DFT results

Electrons in KSrNb2O6F (Immm) was studied in HSE06 + spin-orbit coupling, where its Seebeck coefficient at 300 K (doping 1e+18 per cm³) equals -524 μV/K, its Seebeck coefficient at 300 K (doping 1e+19 per cm³) equals -327 μV/K, its Seebeck coefficient at 300 K (doping 1e+20 per cm³) equals -141 μV/K and its Seebeck coefficient at 300 K (doping 1e+21 per cm³) equals -20 μV/K.
N-type carriers in IrP3O9 (#2) was studied in r²SCAN + spin-orbit coupling, where its Seebeck coefficient at 300 K (doping 1e+18 per cm³) equals -636 μV/K, its Seebeck coefficient at 300 K (doping 1e+19 per cm³) equals -439 μV/K, its Seebeck coefficient at 300 K (doping 1e+20 per cm³) equals -251 μV/K and its Seebeck coefficient at 300 K (doping 1e+21 per cm³) equals -96 μV/K.
Holes in Li2PtO3 (C2/m) was studied in HSE06 + spin-orbit coupling, where its Seebeck coefficient at 300 K (doping 1e+18 per cm³) equals 793 μV/K, its Seebeck coefficient at 300 K (doping 1e+19 per cm³) equals 595 μV/K, its Seebeck coefficient at 300 K (doping 1e+20 per cm³) equals 397 μV/K and its Seebeck coefficient at 300 K (doping 1e+21 per cm³) equals 202 μV/K.
N-type carriers in cotunnite (PbCl2) (#62) was studied in r²SCAN + spin-orbit coupling, where its Seebeck coefficient at 300 K (doping 1e+18 per cm³) equals -677 μV/K, its Seebeck coefficient at 300 K (doping 1e+19 per cm³) equals -479 μV/K, its Seebeck coefficient at 300 K (doping 1e+20 per cm³) equals -286 μV/K and its Seebeck coefficient at 300 K (doping 1e+21 per cm³) equals -120 μV/K.
N-type carriers in RbAu(SO4)2 (#2) was studied in HSE06 + spin-orbit coupling (remark: The electrons are so heavy that they may hop rather than move in bands, which the calculation assumes), where its Seebeck coefficient at 300 K (doping 1e+18 per cm³) equals -797 μV/K, its Seebeck coefficient at 300 K (doping 1e+19 per cm³) equals -599 μV/K, its Seebeck coefficient at 300 K (doping 1e+20 per cm³) equals -400 μV/K and its Seebeck coefficient at 300 K (doping 1e+21 per cm³) equals -200 μV/K.
Within r²SCAN + spin-orbit coupling, free holes in AgAs2 (#14) (remark: The undoped crystal's own electrons and holes change the coefficient by 10 μV/K or more up to 10¹⁸ per cm³ at 600 K and up to 10¹⁹ at 900 K, and the second set's often at heavier doping and lower temperature too. Those values, of which some even have their sign reversed, hang on the gap, and on giving electrons and holes the same relaxation time. r2SCAN usually makes a gap too narrow. HSE06 gives these bands a gap of 0.95 eV) is found to have a Seebeck coefficient at 300 K (doping 1e+18 per cm³) of 430 μV/K, a Seebeck coefficient at 300 K (doping 1e+19 per cm³) of 245 μV/K, a Seebeck coefficient at 300 K (doping 1e+20 per cm³) of 140 μV/K and a Seebeck coefficient at 300 K (doping 1e+21 per cm³) of 56 μV/K.
Electrons in BaSeO3 (P21/m) was studied in HSE06 + spin-orbit coupling, where its Seebeck coefficient at 300 K (doping 1e+18 per cm³) equals -586 μV/K, its Seebeck coefficient at 300 K (doping 1e+19 per cm³) equals -389 μV/K, its Seebeck coefficient at 300 K (doping 1e+20 per cm³) equals -204 μV/K and its Seebeck coefficient at 300 K (doping 1e+21 per cm³) equals -78 μV/K.
N-type carriers in La5AgS8 (#82) was studied in HSE06 + spin-orbit coupling, where its Seebeck coefficient at 300 K (doping 1e+18 per cm³) equals -458 μV/K, its Seebeck coefficient at 300 K (doping 1e+19 per cm³) equals -264 μV/K, its Seebeck coefficient at 300 K (doping 1e+20 per cm³) equals -100 μV/K and its Seebeck coefficient at 300 K (doping 1e+21 per cm³) equals -38 μV/K.